Computed values

## ordered Sn$_{0.125}$Ge$_{0.125}$Si$_{0.75}$ [Pmm2, No. 25], In-for-Ge substitution, 1 in 4
DFT (LDA) results
remark: doubtful: it includes the strain energy of another functional's geometry
ΔE$_{sub}$: 0.90 eV

## Co$_{3}$Ir$_{2}$ [I4/mmm, No. 139], Fe-for-Ir substitution, 1 in 10
MACE-MPA-0 (machine-learned potential) results
ΔE$_{sub}$: -0.20 eV

## Cu2C3S3 [P-1], Zn substituting for Cu (site 3 of 3), 1 in 8
DFT-r2SCAN results
ΔE$_{sub}$: -0.53 eV

## AuAgIn [P3m1], Zn substituting for In (site 4 of 4), 1 in 16
DFT (LDA) results
remark: doubtful: it includes the strain energy of another functional's geometry
ΔE$_{sub}$: -0.16 eV

## MnRh$_{2}$Sc [P4/mmm, No. 123], Zr-for-Sc substitution, 1 in 8
DFT-r2SCAN results
ΔE$_{sub}$: -0.05 eV

## Hf4Se7Te [P3m1], As substituting for Se (site 6 of 7), 1 in 21
r²SCAN+D3(BJ) results
ΔE$_{sub}$: 2.29 eV

## HgS$_{3}$Zn$_{2}$ [R3m, No. 160], Al-for-Zn substitution (site 1 of 2), 1 in 8
optB88-vdW results
remark: doubtful: it includes the strain energy of another functional's geometry
ΔE$_{sub}$: 0.36 eV

## ordered YSc$_{1.5}$Al$_{0.5}$N$_{3}$ [C2, No. 5], Zr-for-Sc substitution (site 2 of 3), 1 in 12
PET-OMAD-S (machine-learned potential) results
ΔE$_{sub}$: -0.26 eV

## eta-Fe$_{5}$Si$_{3}$, vanadium-for-Fe substitution (8-fold site), 1 in 20
r²SCAN+rVV10 results
remark: doubtful: it includes the strain energy of another functional's geometry
ΔE$_{sub}$: 0.15 eV

## NdP (neodymium monophosphide) [Fm$\bar{3}$m, No. 225], Ca-for-Nd substitution, 1 in 16
DFT-PBEsol results
remark: doubtful
ΔE$_{sub}$: 1.11 eV

## Co$_{2}$Fe$_{7}$Ni$_{4}$Pt [P2/m, No. 10], Pd-for-Co substitution, 1 in 4
r²SCAN+rVV10 results
remark: doubtful: it includes the strain energy of another functional's geometry
ΔE$_{sub}$: 0.00 eV

## PdBiSe [P213], Sn substituting for Pd, 1 in 8
MACE-MPA-0 (machine-learned potential) results
ΔE$_{sub}$: 0.92 eV